DFT results

Q: What does ωB97M-V without VV10//ωB97X-D3(BJ) give for gaseous In(EtCp)Me2 (name: (ethylcyclopentadienyl)dimethylindium) (remark: not checked against measurements)?
A: The electronic contribution to the mean static polarizability is 21.4 Å³.